Simulation summary

| compound | case | method | remark | result |
|---|---|---|---|---|
| clean Mo(110) surface | C atom (bonded to H and 2 C, and to Mo of the surface; C-C 1.44 to 1.47 Å, C-surface Mo 2.15 Å) of intact adsorbed thiophene, 0.89 nm⁻² coverage | RPBE ΔSCF on r2SCAN+rVV10 geometries | its lab check passed, but had no case like this; at best metastable, as a reacted form is lower | BE(C 1s) relative to the Fermi edge with single-line experimental calibration 284.05 eV |
| rutile TiO2 with 2 Ga_Ti and 1 V_O per 8-f.u. cell | coherent (110) epitaxy on MoO2, most stable of the configurations tested, P1, ideal rutile setting with a ≤ b, single-domain state at 0 K, strain held fixed | DFT (PBEsol) | the same calculation in r2SCAN+rVV10 missed its lab check; for one orientation of the dopants; the cell is polar, so this may be a frozen ferroelectric's response; r2SCAN+rVV10 missed a lab check of how strain shifts anatase's soft mode; undoped rutile TiO2 comes out much too soft | change in out-of-plane polarization from 0 to 1 MV/cm, for the softer sign of the field 3.18 μC cm⁻²; energy-storage density W at 1 MV/cm normal to the film in the softer sense 1.60 J/cm³ |